Computed values

rhombohedral YCuGa<sub>2</sub> (R-3m) by r2SCAN meta-GGA => states at the Fermi level per eV per atom of its element (Y 4d) 0.61, states at the Fermi level per eV per atom of its element (Cu 3d) 0.092, states at the Fermi level per eV per atom of its element (Ga 4s) 0.019, states at the Fermi level per eV per atom of its element (Ga 4p) 0.27
orthorhombic La<sub>4</sub>Co<sub>2</sub>Ag (Cmcm) by r2SCAN meta-GGA (remark: metallic, and in good metals electrons carry most of the heat) => bulk over shear modulus 3.04, longitudinal sound speed 2.96 km/s, transverse sound speed 1.41 km/s, mean sound speed 1.59 km/s, Debye temperature 159 K, minimum lattice thermal conductivity 0.36 W/(m K)
monoclinic TlPb<sub>2</sub>YBr<sub>8</sub> (P2/m) by r²SCAN+rVV10 => electrons per atom (filled shells, Y 4d) 1.6, electrons per atom (filled shells, Br 4p) 5.4, band centre from the valence band top (filled shells, Br 4p) -1.97 eV
triclinic RbMn(CO<sub>3</sub>)<sub>2</sub> (P-1) by r²SCAN+U => electron mass (along a) 5.9 m_e, electron mass (at 30° from [01−1]) 41 m_e
ScRhPd2 (P4/mmm) by r2SCAN meta-GGA => unscreened plasma energy of free electrons 5.09 eV, least unscreened plasma energy over polarisations 4.88 eV, lowest plasmon 9.10 eV, sunlight absorbed by an opaque piece 40 %, daylight through a 10 nm film 22 %, width of hyperbolic range 0.00 eV
tetragonal Ni<sub>2</sub>CuAl (I4/mmm) by r2SCAN meta-GGA => reflectance (450 nm) 51 %, reflectance (550 nm) 56 %, reflectance (633 nm) 62 %, reflectance (650 nm) 63 %
orthorhombic La<sub>4</sub>Sn (Imma) by r2SCAN meta-GGA => absorption of a small sphere in water (400 to 700 nm) 16 μm²/μm³, absorption of a small sphere in water (700 to 1350 nm) 4.0 μm²/μm³
orthorhombic CaMgRh (Pnma) by r2SCAN meta-GGA => unscreened plasma energy of free electrons 3.66 eV, least unscreened plasma energy over polarisations 3.45 eV, lowest plasmon 7.81 eV, plasmonic quality −ε1/ε2 at 633 nm 0.38, sunlight absorbed by an opaque piece 39 %, daylight through a 10 nm film 29 %
orthorhombic InGa<sub>2</sub>Cl<sub>7</sub> (Pna2<sub>1</sub>) by r²SCAN+rVV10 => bulk over shear modulus 2.13, longitudinal sound speed 2.70 km/s, transverse sound speed 1.45 km/s, mean sound speed 1.62 km/s, Debye temperature 160 K, minimum lattice thermal conductivity 0.34 W/(m K)
monoclinic K<sub>2</sub>SeS<sub>3</sub> (P2<sub>1</sub>/c) by r²SCAN+rVV10 => electrons per atom (filled shells, K 3p) 6.0, band centre from the valence band top (filled shells, K 3p) -12.50 eV, electrons per atom (filled shells, Se 4p) 3.5, electrons per atom (filled shells, S 3p) 4.8, band centre from the valence band top (filled shells, S 3p) -1.31 eV
rhombohedral La<sub>6</sub>CoIn<sub>2</sub>Ga (R-3) by r2SCAN meta-GGA => electrons per atom (filled shells, In 5s) 1.2, band centre from the Fermi level (filled shells, In 5s) -5.52 eV, electrons per atom (filled shells, In 5p) 2.1, band centre from the Fermi level (filled shells, In 5p) -1.52 eV, electrons per atom (filled shells, Ga 4s) 1.2, band centre from the Fermi level (filled shells, Ga 4s) -5.85 eV
hexagonal SrDySi<sub>4</sub>N<sub>7</sub> (P6<sub>3</sub>mc) by r2SCAN meta-GGA (remark: 4f levels left out) => energy above hull 1 meV/atom, density 4.97 g/cm³
HfGaAl (Cmmm) by r2SCAN meta-GGA => field gradient Vzz (Hf) 6.33 ×10²¹ V/m², field gradient's asymmetry (Hf) 0.67, quadrupole coupling size (Hf) 516 MHz, highest NQR line (Hf) 105 MHz, field gradient Vzz (Ga) 7.18 ×10²¹ V/m², field gradient's asymmetry (Ga) 0.79
monoclinic Ho<sub>2</sub>Si<sub>4</sub>CN<sub>6</sub> (P2<sub>1</sub>/c) by r2SCAN meta-GGA => electrons per atom (filled shells, N 2p) 4.4, band centre from the valence band top (filled shells, N 2p) -2.72 eV
C2H6Br2SSe (P21/c) by HSE06 hybrid DFT => computed band gap 3.30 eV
As2Te2Se (R-3m) by r²SCAN+rVV10 => mean Bader charge (As) 0.34 e, mean Bader charge (Te) -0.10 e, mean Bader charge (Se) -0.49 e